DFT results

gas-phase ion-pair formation e⁻ + SiMe2(SiMe3) → SiMe2⁻ + SiMe3⁺ + e⁻ by CCSD(T)//ωB97X-D3(BJ) (remark: not checked against measurements) → thermochemical threshold at 0 K 8.16 eV
gaseous Ga(vinyl), name: vinylgallium by B2GP-PLYP-D3(BJ)//ωB97X-D3(BJ) (remark: not checked against measurements; more diffuse functions might bind the anion more; the ion is at best metastable) → AEA 0.01 eV, anion vertical detachment energy 0.03 eV
hydroxylated α-quartz SiO2(0001) (9.7 geminal OH/nm²), intact adsorbed AlCl3, coverage = 0.70/nm2 by r2SCAN on r2SCAN+rVV10 geometries → change in vacuum level on adsorption (after minus before) 0.61 eV
Si(100)-(2×1), with one Cl on each dimer atom, etch step (*Ge)(*Si)SiCl2 + Cl2(g) → (*Si)SiCl3 + *GeCl (Cl2 breaking the Si-Ge back bond; once the site has reacted with 1 Cl2; Ge in place of one of the site's Si neighbours), 1.18 nm² cell by ωB97M-V//r2SCAN+rVV10 (remark: r2SCAN+rVV10 missed its lab check on barriers; a lower path may exist; includes the strain of a crowded layer) → intrinsic activation energy (relative to the adsorbed reactant) 0.63 eV, transition-state energy vs. reactants at infinite separation 0.39 eV, E_a,rev 3.01 eV, overall barrier height, max(E_j − E_i) for state j after state i 0.63 eV
one Ga dopant at a first-layer Pt lattice site of the Pt(111) slab by BEEF-vdW on rescaled rev-vdW-DF2 geometries (remark: the same calculation in rev-vdW-DF2 missed its lab check on pure metals) → substitution energy E_sub with GaH3 gas minus 3/2 H2 as the Ga reservoir and solid Pt as the Pt reservoir -3.11 eV, ΔE_seg (this site minus the equivalent site at 4.6 Å depth) -0.07 eV
amorphous In-Zn oxide (In:Zn = 5:1), O atom (bonded to 3 In; 2.91 Å from the defect) at an O vacancy holding one H (charge +1; as H on metal; the missing O was bonded to 4 In; nearest metals In at 2.2 Å, In at 2.3 Å, In at 2.5 Å, In at 2.7 Å and Zn at 2.9 Å) by r2SCAN (remark: such values missed their lab check; a learned potential made the glass) → ¹⁷O quadrupole coupling constant (C_Q) 6.12 MHz, electric field gradient asymmetry parameter 0.75
diamond-cubic Ge, sulfur at a substitutional site next to a lattice vacancy (SGe–VGe), at the measured lattice, charge -2, atom: Ge with 1 S at 2.41 Å and 3 Ge at 2.45 to 2.48 Å, 2.4 Å from the defect by HSE06 ΔSCF on r2SCAN geometries (remark: such values missed their lab check; one k-point can split like atoms by about 0.3 eV) → change in germanium 2p binding energy from its perfect-crystal value 0.38 eV
amorphous ZrSiO4, reaction Zr-O + H2O → Zr-OH + H-O of one molecule with one Zr-O bond, at one 2.12 Å bond picked as typical, with the attacked Zr bonded to 7 O, and the leaving O to 3 Zr at angles of 109° and 132° to the bond by transition-state theory on r2SCAN+rVV10 (remark: not checked against measurements; a learned potential made the glass; other bonds change too; includes the molecule's move from another atom, where it may react more easily; rough, as the saddle's unstable mode wasn't resolved; the attacked bond doesn't fully break; no tunnelling or back reaction) → log₁₀ A (pre-exponential factor A in s⁻¹, with zero-point correction, 25 °C) 12.6, log₁₀ A (pre-exponential factor A in s⁻¹, with zero-point correction, 400 °C) 12.5, log₁₀ A (pre-exponential factor A in s⁻¹, with zero-point correction, 900 °C) 12.5
clean TiN(100) surface after uptake of 5.6 H atoms/nm², periodic surface cell, 0.71 nm² in area by r2SCAN+rVV10 (remark: a rebuilt layer, which a real surface needn't reach) → surface work function 3.35 eV, work function shift with respect to the unmodified surface 0.55 eV
aniline adsorbed on hydroxylated hexagonal La2O3(0001), with 10.0 OH per nm², 0.83 intact molecules per nm² by RPBE-D3//r2SCAN+rVV10 (remark: not checked against measurements; one of several forms of this termination; the surface is metastable, as it has a lower form; a bond of the surface opens) → adsorption energy (negative if bound) -1.03 eV
borophosphosilicate glass with three B and two P to 14 Si (modelled as Si28B6P4O75), reaction P-O + HF → P-F + H-O of one molecule with one P-O bond, at one 1.56 Å bond picked as typical, with the attacked P bonded to 4 O, and the leaving O to 1 P and 1 Si at an angle of 134° to the bond by transition-state theory on r2SCAN+rVV10 (remark: not checked against measurements; the glass is a bond-switching model; the highest of 2 saddles; the H passes by way of another atom; a higher saddle may lie on the way; no tunnelling or back reaction) → log₁₀ A (pre-exponential factor A in s⁻¹, with zero-point correction, 900 °C) 12.3
S substituting for Ni at the Σ9 (221)[1-10] symmetric tilt grain boundary in CsCl-type NiAl, 4.06 solute atoms per nm² by LAK + Landauer transport (remark: the same calculation in r2SCAN missed its lab check on pure metals' clean boundaries; a lower structure may exist; the solute changed the boundary's structure; may not be converged) → solute-induced increase in specific grain boundary resistance 0.46 fΩ m², area-specific resistance 1.64 fΩ m², mean electron reflectance 63.4 %, G/A (Landauer) 0.3869 ×10¹⁵ S/m²
beta-Si3N4 (P6_3/m), hydrogen interstitial defect next to a hydrogen interstitial defect (H_i–H_i), charge -1, spin 1/2, about Cs symmetry, nucleus: Si with 4 N at 1.70 to 1.74 Å, 3.13 Å from the atom with the most spin by DD-PBE0 on HSE06 geometries (remark: this charge is never the stable one) → site spin magnetisation (Voronoi-cell integration) 0.032 electrons
substitutional Mo impurity at a lattice site 4.6 Å beneath the (110) surface of Nb by RPBE on rescaled rev-vdW-DF2 geometries (remark: the same calculation in rev-vdW-DF2 missed its lab check on pure metals) → substitution energy E_sub (Mo on the Nb site, elemental solid reference states) -0.25 eV
a free-standing (011) film of 4 cation layers cut from polar orthorhombic (Pca21) ZrO2, polar axis c, with 1 × (OH⁻ added on the positive face and H⁺ added on the negative face) per 38 Å² cell by one-shot HSE06 on r2SCAN+rVV10 orbitals and geometries (remark: not checked against measurements; sensitive to the arrangement of H; the k-mesh can miss a band edge) → bulk-referenced electron affinity (positive polarization face) 2.30 eV, χ (bulk CBM, P⁻ surface) 1.26 eV
reaction Al(CH3CH(CH2)CH3)I* → AlI* + CH3CH(CH2)CH3* on Al-terminated θ-CuAl2(001) by r2SCAN+rVV10//rev-vdW-DF2 (remark: this method puts whole depositions too far uphill) → ΔE_rxn (species adsorbed separately) 0.34 eV
an interstitial N2 molecule in amorphous In-Zn oxide (In:Zn = 1:3), at a site beside a void where it rests at charge 0 as an N2 molecule, with N bonded to Zn at 2.06 Å, and N bonded to Zn at 2.46 Å, Fermi level at the conduction band minimum, against N2 gas by r2SCAN (remark: a learned potential made the glass; not checked against measurements; without dispersion; one site in one model) → formation energy in charge state 0 1.45 eV
HfO2(-111) (monoclinic, chlorinated surface, 9.2 Cl/nm²), reaction Hf(acac)4* → Hf vacancy + Hf(acac)4(g) at a top Hf atom (originally bonded to 4 O and 3 Cl), periodic surface cell, 1.31 nm² in area by RPBE//r2SCAN+rVV10 (remark: not checked against measurements; a state may be metastable; crowded by its periodic images; includes the strain of a crowded layer; may include a rearrangement of the surface) → etch product desorption energy -0.44 eV
nonpolar o-phase (Pbcn) Hf0.5Zr0.5O2 (111) film with 3 layers of metal ions and vacuum on both sides, bare slab with cations ordered in alternating Hf and Zr planes, Miller indices for a 4.9 × 5.7 × 5.2 Å cell by r2SCAN+rVV10 (remark: not checked against measurements) → energy of the parent bulk crystal relative to the bulk monoclinic (P21/c) phase 131.9 meV per cation
nickel incorporated on the aluminum sublattice at the Σ5 (310) symmetric tilt grain boundary about [001] in CsCl-type RuAl, 1.18 solute atoms/nm² by r2SCAN → nearest-neighbour Ni–Al spacing (minimum) 2.35 angstrom, nearest-neighbour Ni–Ru spacing (minimum) 2.57 angstrom, net Bader charge of the Ni solute atom -0.39 e, normal expansion relative to the clean grain boundary -0.04 angstrom
reaction SiIN(CH3)2* → N(CH3)2* + SiI* on Si/Ti-terminated C54-TiSi2(131) (axes a < b < c) by rev-vdW-DF2 (remark: the barrier may be far too high, as the path may not begin at the reactant's lowest pose) → nitrogen-silicon distance in the activated complex (bond being broken) 3.63 angstrom, imaginary frequency of the transition state (magnitude, rigid slab) 42 cm-1, net charge on the adsorbate at the saddle point (Bader partitioning) -0.64 e, zero-point vibrational energy correction to the forward reaction barrier -0.08 eV
adsorbed CH3C layer on Mo–N-terminated β-phase Mo2N(001), slab area 1.08 × 10⁻¹⁴ cm² per cell by optB88-vdW//rev-vdW-DF2 (remark: not checked against measurements; a forced packing, past saturation) → integral formation energy per adsorbate at 10.2 nm⁻², CH4(g)/H2(g) references 2.27 eV
O-vacancy defect near the interface between SiO2 and GaN(1-100), distance to interface 2 = 3.5 Å, in a-SiO2, Si coordination number 2 by HSE06 (remark: one site in one model) → total spin moment in charge state 0 0.00 Bohr magnetons, d_min(Si–Si) across the vacancy, q = 0 2.47 angstrom
rutile-phase TiO2 containing 1 Al and 1 Ta in place of Ti atoms per 8 formula units, film orientation: (101), in-plane lattice: clamped to RuO2, space group: P1, configuration: lowest in energy found by LDA (remark: not checked against measurements; for one orientation of the dopants) → deformation energy vs. the unstressed lattice 15.9 meV per formula unit, average in-plane stress (tensile positive) -5.4 GPa, basal-parameter misfit strain imposed on the film plane (+ tensile, − compressive) -2.65 %, in-plane film strain due to the mismatch in c (positive if tensile) 5.07 %